DFT results

| Compound | Symmetry | System | Theory | Average outward movement of the atoms coordinating the defect site [Å] | max. displacement of host atoms [Å] |
|---|---|---|---|---|---|
| Cd4Zn2S5Te | Cm | neutral Te-on-Cd antisite (site 3 of 4), 24-atom cell | r2SCAN | 0.124 | 0.303 |
| Fe3Co | No. 65 | neutral V_Fe (site 1 of 3), 32-atom cell | r2SCAN | -0.068 | 0.122 |
| In2GaSb3 | No. 8 | neutral V_Ga, 30-atom cell | r2SCAN | -0.279 | 0.336 |
| CaB2S4 | No. 9 | neutral B_S (site 2 of 4), 42-atom cell | HSE06 | -0.116 | 1.184 |
| HfTaV2Ge2 | No. 99 | neutral Hf_V, 24-atom cell | r2SCAN | 0.078 | 0.098 |
| Sn5Ge9Si2 | Cm | neutral Sn-on-Ge antisite (site 7 of 9), 48-atom cell | r2SCAN | 0.130 | 0.132 |
| Au6Cu | No. 123 | neutral V_Au (12-fold site), 28-atom cell | r2SCAN | -0.068 | 0.090 |
| LaYRu2Zn | No. 44 | neutral Y_Zn, 30-atom cell | r2SCAN | 0.185 | 0.213 |